Calculations on the loss of one H atom from adsorbed CH$_{3}$CH$_{2}$CH$_{2}$CH$_{3}$ to the Co/Si-terminated CoSi$_{2}$(110) surface, leaving CH$_{3}$CH$_{2}$CH$_{2}$CH$_{2}$* and H* with harmonic transition-state theory on optB88-vdW//rev-vdW-DF2 (remark: the same calculation in rev-vdW-DF2 missed its lab check on barriers) yield a base-10 logarithm of the forward reaction rate constant in s⁻¹ at 200 °C of 1.7, a base-10 logarithm of the forward reaction rate constant in s⁻¹ at 300 °C of 3.5, a base-10 logarithm of the forward reaction rate constant in s⁻¹ at 400 °C of 4.8, a log₁₀(k_−1/s⁻¹), reverse step, per site with θ = 1 for each reacting adsorbate, T = 300 °C of 4.7 and a log10 of the reaction probability per incident gas molecule at 300 °C of -7.7.
With r2SCAN+rVV10 on r2SCAN geometries, we obtain for an Ni atom inserted into amorphous Y$_{2}$Si$_{2}$O$_{7}$ (defect charge 0, energetically preferred site of each cell, arithmetic mean over cells) (remark: not checked against measurements; a learned potential made the glass; the glass settled further in some cells) a dissolution energy relative to bulk Ni of 1.90 eV and a formation energy with μ_Ni set to the energy of an isolated Ni atom of -2.95 eV.